Simulation summary

Cu$_2$Na$_2$Rb$_2$SbP in Pm by HSE (remark: doubtful: the cell and its end members may not have kept one structure) => excess enthalpy over a mechanical mixture of P21/m RbNaCuP and P21/m RbNaCuSb 7.780 meV per atom
BaH$_5$O$_3$Br in P4/nmm by HISS => calculated width of the largest electronic gap close to E$_F$ 6.822 eV, calculated HOMO-LUMO energy gap ΔE$_{HL}$ 6.822 eV